Compound, Symmetry, Case, Theory, Remark, Result
α-cristobalite SiO2(101) with 4.9 single silanols per nm², -, "band of the O-H stretch of hydrogen-bonded OH bonded to Si (the 3rd highest in wavenumber of 4 such; one mode per cell) at the reacting site before the step Si-O-H* + HfCl4 → Si-O-HfCl3* + HCl (earlier: SiCl4 binds at O-H and loses Cl as HCl, then H2O replaces the grafted group's Cl with OH, releasing HCl (three times)), 1.6 nm² cell", DFT-PBEsol, such values missed their lab check in r2SCAN+rVV10, harmonic wavenumber 3172 cm⁻¹
Pt on Si's site near the interface of SiO2 on Si0.75Ge0.25(001) strained to Si, -, 3.4 Å into the Si0.75Ge0.25 from interface 1, HISS, one site in one model; shallow levels aren't counted, stable charge state at the VBM of Si0.75Ge0.25 0.00 e; stable charge q at the Si0.75Ge0.25 conduction-band edge Fermi level position -1 e
short-circuited WN(0001)/ZnO(0001)/WN(0001) capacitor with a wurtzite film and N-terminated electrodes, -, "8 cation layers, NiAs-type WN pseudomorphic to the film, single ferroelectric domain, abrupt junctions", r2SCAN+rVV10, not checked against measurements; an electrode reconstructed, ε_zz at the film center (relative to bulk at the same in-plane lattice) 0.0 %
corundum (aluminium oxide), -, "F_O–N_O center, charge +1, spin 1/2, about C1 symmetry, nucleus: N with 4 Al at 1.88 to 2.10 Å, part of the defect and with the most spin", hybrid DFT (HSE06), -, isotropic part of the nitrogen-14 hyperfine tensor 20.1 MHz; dipolar hyperfine coupling T of ¹⁴N (A∥ = A_iso + 2T) 38.4 MHz; ¹⁴N quadrupole coupling constant e²qQ/h 6.00 MHz; nuclear quadrupole coupling asymmetry η 0.11; Voronoi spin population of the atom 0.815 electrons; s-orbital spin population in the atom's PAW sphere 0.018 electrons
non-polar orthorhombic (Pbcn) HfO2 with Ca on 3.12% of the cation sites and W on 3.12% of the cation sites, -, "stress-free, one quasi-random Hf30CaWO64 cell", HSE06 on r2SCAN+rVV10 geometries, not checked against measurements, "highest occupied state relative to that of the ferroelectric Pca2_1 phase (anion alignment) -0.36 eV; E_CBM − E_CBM(polar Pca21 phase), aligned at the anions 0.29 eV"
zinc(II) oxide (ZnO), -, "Co_Zn defect, 1×10^20 uncharged defects per cm³, each with 3 unpaired electrons", HSE06 (partly with r2SCAN force constants) + T-matrix and Boltzmann transport, the same calculation in r2SCAN missed its lab check; leaves out scattering by the defect's spin or reorientation; the change in the bonds probably reaches beyond the atoms calculated, avg. phonon-defect relaxation rate 1/τ_def (f = 1.5 THz) 0.031 ns⁻¹; avg. phonon-defect relaxation rate 1/τ_def (f = 2 THz) 0.090 ns⁻¹; avg. phonon-defect relaxation rate 1/τ_def (f = 3 THz) 0.76 ns⁻¹; avg. phonon-defect relaxation rate 1/τ_def (f = 4 THz) 1.6 ns⁻¹
the reaction Ir(cod)(Cp)* → Ir(cyclo[CCHCHCHCH])(cod)* + H* on Ir(111) precovered with 5.6 CO per nm², -, "1.61 nm² cell, cod: 1,5-cyclooctadiene", r2SCAN+rVV10//rev-vdW-DF2, "the same calculation in rev-vdW-DF2 missed its lab check on clean surfaces' barriers; the barrier may be too low, as DFT didn't follow the whole path; any barrier to entering the layer is left out; the top lies below the separated reactants or products", transition-state energy relative to the gas-phase reactant -1.55 eV
β-Ga2O3, C2/m, "Mg on Ga's site next to a vacancy of Ga, on the Ga site with 4 O neighbours at a mean 1.84 Å and the Ga site with 6 O neighbours at a mean 2.00 Å, net spin 2 μB at charge -2 and 1 μB at charge -3, in a metastable form at charge -3", hybrid DFT (HSE06), the pair isn't bound at some charges; its two charges lie on unlike sites, configuration-coordinate difference ΔQ between the q = -2 and q = -3 equilibrium geometries 2.42 amu^½ Å; largest atomic displacement between the -2 and -3 charge states 0.17 Å
Mo(110)/w-Al0.67Sc0.33N(0001)/Mo(110) capacitor in short circuit, -, "8 cation planes thick, ordered alloy with zigzag chains of the rarer cation, bcc Mo strained to fit the film, single domain, with 1/3 O added for each outermost cation at its top interface, polarized away from the top interface", TASK on r2SCAN+rVV10 geometries, the same calculation in HSE06 missed its lab check; an interface reacted, electron SBH at the interface on the tail side of the polarization vector 1.80 eV; Φ_n (P pointing toward the interface) 1.77 eV; E_F − E_V at the interface that the polarisation points away from 2.16 eV; Schottky barrier for holes Φ_Bp (P toward the contact) 2.19 eV
amorphous In-Ga-Zn oxide (In:Ga:Zn = 1:1:2), -, "O atom (bonded to 2 In and 1 Zn; 2.79 Å from the defect) at an O vacancy (charge +2; the missing O was bonded to 1 In and 2 Ga; nearest metals Ga at 1.8 Å, In at 2.4 Å, Ga at 2.7 Å, Ga at 3.2 Å and In at 3.6 Å)", HSE06 on r2SCAN geometries, such values missed their lab check; a learned potential made the glass, ¹⁷O NMR quadrupolar coupling parameter C_Q 4.73 MHz
rutile TiO2, P42/mnm, "Pd on Ti's site, charge +1, spin 1/2, about C1 symmetry, nucleus: O with 1 Pd at 1.94 Å and 2 Ti at 2.16 to 2.19 Å, with the most spin", r2SCAN on HSE06 geometries, "a lower, rearranged state exists; in a test radical the isotropic part was over 25% off the all-electron value", ¹⁷O Fermi contact term -75.4 MHz; ¹⁷O dipolar hyperfine coupling T (A∥ = a_iso + 2T) -94.6 MHz
F_O defect in a-In-Ga-Zn-O with a cation ratio of In:Ga:Zn = 3:1:2, -, "at an O site originally bonded to Zn at 1.94 Å, Ga at 1.95 Å, Zn at 2.06 Å, In at 2.24 Å, Fermi level at the conduction band minimum, against ½F2 and ½O2", hybrid DFT (HSE06), a learned potential made the glass; not checked against measurements; one site in one model; may include the glass's own relaxation; includes a lasting rearrangement of the glass, "defect formation energy, q = +1 -1.42 eV"
"antipolar orthorhombic (Pbca) HfO2 doped with 12.5 cat.% Sc, charge-compensated by oxygen vacancies on 3.12% of the O sites", -, "film constrained in plane to the (111) net of the polar phase, biaxially strained by 0%, own lowest-energy orientation, alloy modeled by one Hf28Sc4O62 SQS", DFT-PBEsol, not checked against measurements, calculated band gap (counting any defect levels) 3.74 eV
β-Si3N4(0001) with 6.0 NH2/nm² and 6.0 NH/nm², -, "band of the scissor of NH2 bonded to Si (5 modes per cell) at the reacting site before the step Mo(CO)6 → Mo(CO)5* + CO, in-plane cell area of 1.5 nm²", DFT-PBEsol, "not checked against measurements; rough, from few k-points", IR band intensity per simulation cell (sum over both field directions parallel to the surface) 43 km/mol
an O vacancy with added 2 F near the interface of Al2O3 on cation-terminated In0.5Ga0.5As(001), -, "0.1 Å into the In0.5Ga0.5As from interface 1, the upper cation-terminated (001) face of In0.5Ga0.5As against Al2O3", HISS, one site in one model; a nearby site is lower; a lower state of another sort isn't counted; not checked against measurements, "passivation energy referenced to molecular F2 (negative = exothermic, E_F at mid-gap of In0.5Ga0.5As) -7.97 eV; passivation reaction energy (negative if exothermic) from 2 HF, releasing H2 (Fermi level at mid-gap of In0.5Ga0.5As) -1.89 eV"
monoclinic ZrO2, P21/c, "Co on Zr's site, charge -2, spin 3/2, about C1 symmetry, nucleus: Zr with 7 O at 1.97 to 2.34 Å, 3.85 Å from the atom with the most spin", DD-PBE0 on HSE06 geometries, hardly checked against measurements for such a metal; the isotropic part is numerically unsure by about 3 MHz; the isotropic part lacks core polarization, ⁹¹Zr isotropic hyperfine coupling constant -2.09 MHz
N diffusion along the Σ5 (001) twist grain boundary in bcc Mo, -, -, DFT-PBEsol, the same calculation in r2SCAN missed its lab check, N interstitial migration barrier along [310] 1.71 eV; N interstitial migration barrier along [-130] 1.71 eV
fluorinated rutile SnO2(110) surface with F coverage of 9.3 nm⁻², -, "reaction Sn* + 4 F* + 2 SiI4(g) → Sn vacancy + SnF2I2(g) + 2 SiFI3(g) at a top Sn atom (originally bonded to 5 O and 1 F), surface area of 1.29 nm² per cell", RPBE//r2SCAN+rVV10, r2SCAN+rVV10 missed its lab check on which materials etch; sensitive to the slab's thickness, overall energy of reaction per atom etched 0.35 eV
"EtSH adsorbed on GaN(10-10), with one NH2 on each top Ga and one H on each top N", -, "undissociated, 1.01 molecules/nm²", r2SCAN+rVV10, -, "substrate deformation energy E_def,sub 0.03 eV; adsorbate preparation energy 0.02 eV; ΔE_int of the deformed adsorbate and slab -0.57 eV; non-local van der Waals contribution to the adsorption energy -0.26 eV"
amorphous In-Ga-Zn oxide (In:Ga:Zn = 2:1:3), -, "O atom (bonded to 4 Zn; 3.47 Å from the defect) at an O vacancy (charge 0; the missing O was bonded to 1 Ga and 2 Zn; nearest metals Ga at 1.4 Å, Zn at 1.5 Å, Zn at 2.1 Å, Zn at 3.1 Å and In at 3.5 Å)", DFT (r2SCAN), such values missed their lab check; a learned potential made the glass, ¹⁷O NMR quadrupolar coupling parameter C_Q 3.25 MHz; asymmetry parameter of the nuclear quadrupole interaction 0.43
tetragonal zirconium trialuminide (Al3Zr), #139, D0₂₃ structure, PBEsol on rescaled r2SCAN geometries, not checked against measurements, ballistic conductance per cross-sectional area of the bulk crystal for [110] transport at 300 K 0.435 ×10¹⁵ S/m²
cyclo[CH(SiI)CHCHCHCH]* splitting into cyclo[CH(Si)CHCHCHCH]* and I* on Si-terminated C49-TiSi2 (021) (lattice axes a < c < b), -, -, r2SCAN+rVV10//rev-vdW-DF2, "the same calculation in rev-vdW-DF2 missed its lab check; the barrier may be too low, as DFT didn't follow the whole path", E_a from the adsorbed reactant 0.49 eV
amorphous In-Zn oxide (In:Zn = 1:3), -, "O atom (of a hydroxyl; neighbours Zn at 1.99 Å (which has 4 O), Zn at 1.99 Å (4 O), Zn at 1.99 Å (4 O); H at 1.033 Å; 1.03 Å from the defect) at interstitial H (charge +1; as a hydroxyl; nearest metals Zn at 2.4 Å, Zn at 2.4 Å, Zn at 2.5 Å, Zn at 2.5 Å and In at 3.0 Å)", HSE06 ΔSCF on r2SCAN geometries, "a learned potential made the glass; includes a lasting rearrangement of the glass; without the cell's charged background, about 0.2 eV higher per unit of positive charge", "E_B(O 1s) − ⟨E_B(O 1s, defect-free film)⟩ 0.93 eV"
orthorhombic palladium monosilicide (PdSi), #62, "cleavage fracture on (001) planes, MnP prototype, lattice parameters b < a < c, cut across a 0.89 Å interplanar gap, each side ending in Si", DFT (r2SCAN), -, rigid decohesion energy at an opening of 1.05 Å 2.052 J m-2; rigid decohesion energy at an opening of 1.4 Å 2.619 J m-2; rigid decohesion energy at an opening of 1.9 Å 3.130 J m-2; rigid decohesion energy at an opening of 2.6 Å 3.428 J m-2; rigid decohesion energy at an opening of 3.6 Å 3.562 J m-2; unrelaxed W_sep at large separation 3.617 J m-2
monoclinic Al7InN8, #8, "B_N defect, ordered alloy, Wyckoff position 2a, coordinated by 4 Al at an average distance of 1.94 Å", r2SCAN with HSE06 band edges, a charge may not be stable; a further charge may be stable, q_max (stable charge states) 6 e
a-InGaZnO4 obtained at a quenching rate of 3 K ps⁻¹, -, "O atom (neighbours Ga at 1.78 Å (which has 4 O), Zn at 1.98 Å (4 O), In at 2.08 Å (6 O); 3.25 Å from the defect) at an O vacancy with one H 3.4 Å away (charge -1; as H on metal; the missing O was bonded to 2 Ga and 2 Zn; the metals nearest to the vacant site are Zn at 1.3 Å, Zn at 1.6 Å, Ga at 2.3 Å, In at 2.8 Å and Ga at 3.2 Å)", DFT (r2SCAN), "not checked against measurements; a learned potential made the glass; it may ionize in a larger cell; metals trap two of the electrons, and in HSE06 such forms are almost never as stable as charge +1; without the cell's charged background, about 0.2 eV higher per unit of positive charge; with the core hole its sign may differ", O 1s XPS binding energy shift (initial-state approximation) referenced to the mean of all O sites in the defect-free film -0.51 eV; defect-induced initial-state shift in the O 1s binding energy of the same atom -0.79 eV
Mn_3 cluster on a 1T-HfS2 monolayer, -, adsorbed without reacting with the surface, rev-vdW-DF2, the same calculation in r2SCAN+rVV10 missed its lab check; its magnetic state differs between methods; the flat form isn't level, E_upright/heaped − E_flat 0.50 eV
dissociation of adsorbed HCOOH into HCOO* and H* on Rh(111) bearing 1.3 hexafluoroacetylacetonate per nm², -, "1.57 nm² cell, hfac: hexafluoroacetylacetonate", RPBE//rev-vdW-DF2, -, E_a from the adsorbed reactant 0.57 eV; reverse activation barrier from the separately adsorbed products 0.97 eV
"m-ZrO2 (-111) slab in vacuum (P21/c, 6 cation layers)", -, "clean surfaces, co-doped with 1 Ta_Zr and 1 N_O in a 44 Å² lateral cell, dopants in the second cation layer", r2SCAN+rVV10, not checked against measurements; the k-mesh can miss a band edge, E_vac − E_VBM at the surface closest to the dopants 6.86 eV; ionization energy (IE) on the side opposite the dopants 6.74 eV; surface electron affinity on the side of the slab closer to the dopants 3.06 eV; electron affinity E_ea of the film face away from the dopants 2.94 eV; calculated band gap (counting any surface states) 3.80 eV
Pca2_1 ZrO2 (111) slab in vacuum (6 cation layers), -, "polar axis [001], 1×2 slab with 2 OH⁻ added to the positively poled face and 2 H⁺ to the negatively poled face, 2 Zr replaced by Y and 1 O removed per 92 Å² cell, Y in the outermost cation layer of the positively poled face", LDA on r2SCAN+rVV10 geometries, not checked against measurements; sensitive to the arrangement of H, Δ[E_vac(+P face) − E_vac(−P face)] on doping 0.01 eV
aqueous [Cu(HO2)(H2O2)(O2)(H2O)], -, "square planar, triplet, ligand bound by 2 O and 1 OH, protonated at O ×2 and coordinated O; ligand, in any protonation state: peroxide", B3LYP-D4/C-PCM with no outer waters, "a ligand is largely a radical, so the oxidation state is only formal", largest harmonic wavenumber 3784 cm⁻¹
"Si3H8(ads) → SiH3SiH2SiH2(ads) + H(ads) on Ni-terminated δ-Ni2Si(100) (axes b < a < c), Cl-precovered at 5.7 nm⁻²", -, in-plane cell area 1.05 nm², r2SCAN+rVV10//rev-vdW-DF2, the same calculation in rev-vdW-DF2 missed its lab check on clean surfaces' barriers; an adsorbate has partly split, reverse activation barrier from the separately adsorbed products 0.63 eV